DFT results

Q: What does DFT (r2SCAN) give for an In atom (bonded to 5 O; 3.33 Å from the defect) at interstitial H (charge -1; as a hydroxyl; nearest metals Ga at 2.5 Å, Zn at 2.5 Å, Ga at 2.9 Å, Zn at 2.9 Å and Zn at 3.2 Å) in a-InGaZnO4 at a low density of 4.75 g/cm³ (remark: not checked against measurements; a learned potential made the glass; metals trap two of the electrons, and in HSE06 such forms are almost never as stable as charge +1; includes a lasting rearrangement of the glass; without the cell's charged background, about 0.2 eV higher per unit of positive charge; with the core hole its sign may differ)?
A: The initial-state In 1s binding-energy shift (relative to its element's mean in the defect-free film) is 0.17 eV and the initial-state In 1s binding-energy shift (relative to the same atom without the defect) is 0.15 eV.